Crystal & Space group & System & Theory & Remark & Result \\
\hline
Mo & Im-3m, no. 229 & ordered substitutional alloy with Fe occupying 1/16 of the Mo sites, Mo15Fe (Pm-3m), neutral cell, [100] uniaxial tension with lateral and shear stresses relaxed & r2SCAN & - & strain perpendicular to both the pulling direction and [010] at 1% axial extension -0.3 %; strain perpendicular to both the pulling direction and [010] at 2.5% axial extension -0.6 %; strain perpendicular to both the pulling direction and [010] at 5% axial extension -1.3 %; strain perpendicular to both the pulling direction and [010] at 7.5% axial extension -1.9 %; strain perpendicular to both the pulling direction and [010] at 10% axial extension -2.6 %; strain perpendicular to both the pulling direction and [010] at 11.2% axial extension -3.0 % \\
W & Im-3m, no. 229 & ordered substitutional alloy with Ca occupying 1/16 of the W sites, W15Ca (Pm-3m), neutral cell, [100] uniaxial tension with lateral and shear stresses relaxed & r2SCAN & - & strain perpendicular to both the pulling direction and [010] at 1% axial extension -0.3 %; strain perpendicular to both the pulling direction and [010] at 2.5% axial extension -0.7 %; strain perpendicular to both the pulling direction and [010] at 5% axial extension -1.4 %; strain perpendicular to both the pulling direction and [010] at 7.5% axial extension -2.0 %; strain perpendicular to both the pulling direction and [010] at 10% axial extension -2.7 %; strain perpendicular to both the pulling direction and [010] at 12.5% axial extension -3.5 % \\
InN & P63mc & wurtzite structure, in tension along [10-10], other stresses relaxed & r2SCAN & - & [-12-10] lateral strain at a longitudinal tensile strain of 1% -0.4 %; [-12-10] lateral strain at a longitudinal tensile strain of 2.5% -0.9 %; [-12-10] lateral strain at a longitudinal tensile strain of 5% -1.7 %; [-12-10] lateral strain at a longitudinal tensile strain of 7.5% -2.3 %; [-12-10] lateral strain at a longitudinal tensile strain of 10% -2.8 %; [-12-10] lateral strain at a longitudinal tensile strain of 12.5% -3.2 % \\
Ru & P63/mmc & ordered alloy with Pt on 1 of 16 Ru sites, neutral Ru15Pt cell of symmetry P-6m2, in tension along [0001], other stresses relaxed & r2SCAN & - & strain perpendicular to both the pulling direction and [2-1-10] at 12.5% axial extension -2.3 %; strain perpendicular to both the pulling direction and [2-1-10] at 15% axial extension -2.7 % \\
cubic LiF & Fm-3m, no. 225 & under uniaxial tension along [110], all other stress components relaxed & r2SCAN & - & strain perpendicular to both the pulling direction and [001] at 1% axial extension -0.1 %; strain perpendicular to both the pulling direction and [001] at 2.5% axial extension -0.2 %; strain perpendicular to both the pulling direction and [001] at 5% axial extension -0.3 %; strain perpendicular to both the pulling direction and [001] at 7.5% axial extension -0.3 %; strain perpendicular to both the pulling direction and [001] at 10% axial extension -0.2 %; strain perpendicular to both the pulling direction and [001] at 12.5% axial extension 0.0 % \\
orthorhombic P & Cmce, no. 64 & black phosphorus structure, a < c < b, uniaxial tension along [100], other stresses relaxed & r2SCAN+rVV10 & past the first instability in r2SCAN+rVV10 & strain perpendicular to both the pulling direction and [010] at 22.5% axial extension -15.5 %; strain perpendicular to both the pulling direction and [010] at 25% axial extension -16.6 %; strain perpendicular to both the pulling direction and [010] at 27.5% axial extension -17.7 %; strain perpendicular to both the pulling direction and [010] at 30% axial extension -19.0 % \\
cubic HfN & Fm-3m, no. 225 & under uniaxial tension along [110], all other stress components relaxed & r2SCAN & - & [001] lateral strain at a longitudinal tensile strain of 1% -0.1 %; [001] lateral strain at a longitudinal tensile strain of 2.5% -0.3 %; [001] lateral strain at a longitudinal tensile strain of 5% -0.6 %; [001] lateral strain at a longitudinal tensile strain of 7.5% -1.0 %; [001] lateral strain at a longitudinal tensile strain of 10% -1.5 %; [001] lateral strain at a longitudinal tensile strain of 12.5% -1.9 % \\
cubic AlRu & Pm-3m, no. 221 & under uniaxial tension along [210], all other stress components relaxed & r2SCAN & past the first instability in r2SCAN & [001] lateral strain at a longitudinal tensile strain of 22.5% -7.7 % \\
hexagonal CdS & P6_3mc, no. 186 & wurtzite, uniaxial tension along [10-10], all other stress components relaxed & r2SCAN & - & [-12-10] lateral strain at a longitudinal tensile strain of 1% -0.5 %; [-12-10] lateral strain at a longitudinal tensile strain of 2.5% -1.2 %; [-12-10] lateral strain at a longitudinal tensile strain of 5% -2.2 %; [-12-10] lateral strain at a longitudinal tensile strain of 7.5% -3.1 %; [-12-10] lateral strain at a longitudinal tensile strain of 10% -3.9 %; [-12-10] lateral strain at a longitudinal tensile strain of 12.5% -4.5 % \\
BAs & F-43m & under a constant hydrostatic tension of 2 GPa, in tension along [100], other stresses relaxed, stress and strain counted from the hydrostatic state & r2SCAN & - & strain perpendicular to both the pulling direction and [010] at 1% axial extension -0.2 %; strain perpendicular to both the pulling direction and [010] at 2.5% axial extension -0.4 %; strain perpendicular to both the pulling direction and [010] at 5% axial extension -0.7 %; strain perpendicular to both the pulling direction and [010] at 7.5% axial extension -0.9 %; strain perpendicular to both the pulling direction and [010] at 10% axial extension -1.1 %; strain perpendicular to both the pulling direction and [010] at 12.5% axial extension -1.2 % \\
cubic AlRh & Pm-3m, no. 221 & under uniaxial tension along [110], all other stress components relaxed & r2SCAN & past the first instability in r2SCAN & strain perpendicular to both the pulling direction and [001] at 10% axial extension -2.1 %; strain perpendicular to both the pulling direction and [001] at 12.5% axial extension -2.6 %; strain perpendicular to both the pulling direction and [001] at 15% axial extension -3.0 %; strain perpendicular to both the pulling direction and [001] at 17.5% axial extension -3.5 %; strain perpendicular to both the pulling direction and [001] at 20% axial extension -4.0 %; strain perpendicular to both the pulling direction and [001] at 22.5% axial extension -4.5 % \\
Ge & Fd-3m, no. 227 & ordered substitutional alloy with Bi occupying 1/16 of the Ge sites, electrically neutral F-43m cell of Ge15Bi, tensile test along [111], fully relaxed apart from the imposed strain & r2SCAN & the structure may change to another form before the highest stress & [1-10] lateral strain at a longitudinal tensile strain of 12.5% -1.5 %; [1-10] lateral strain at a longitudinal tensile strain of 15% -2.1 %; [1-10] lateral strain at a longitudinal tensile strain of 17.5% -2.2 %; [1-10] lateral strain at a longitudinal tensile strain of 18.8% -2.3 %; [1-10] lateral strain at a longitudinal tensile strain of 20% -2.3 % \\